Q: What does PET-OMat-S (machine-learned potential) give for ordered KBeP0.5As0.5 in P-6m2?
A: The volume per atom is 22.1 Å3/atom.

Q: What does BEEF-vdW give for Zr2Nb2CoIrSi4 in C222?
A: The DOS within ~0.2 eV of E_F is 0.904 states/eV per atom, the degree of spin polarisation around E_F is -9.52 % and the maximum local spin moment is 0.957 Bohr magnetons.